Calculated properties

[HSE06 on r2SCAN geometries] amorphous-phase InGaZnO4, Zn atom (neighbours O at 1.96, 2.00 and 2.03 Å; H at 1.57 Å; nearest metal Zn at 2.72 Å; 1.57 Å from the defect) at an O vacancy holding one H (charge +1; as H on metal; the missing O was bonded to 1 In, 1 Ga and 2 Zn; nearest metals Ga at 2.0 Å, Zn at 2.2 Å, Zn at 2.4 Å, In at 3.0 Å and Ga at 3.1 Å) (remark: such values missed their lab check; a learned potential made the glass): ⁶⁷Zn quadrupolar coupling constant C_Q = -19.2 MHz, quadrupolar asymmetry = 0.72